First-principles data

rhombohedral Ir₄ZrHf₂Mg in No. 166 by DFT (r2SCAN) → mean Bader basin volume V_Bader of Mg 5.2 Å³, mean Bader basin volume V_Bader of Hf 12.3 Å³, mean Bader basin volume V_Bader of Zr 11.7 Å³, mean Bader basin volume V_Bader of Ir 23.7 Å³
tetragonal In₂Ni₆C in No. 123 by DFT (r2SCAN) → net spin moment 0.11 μB per atom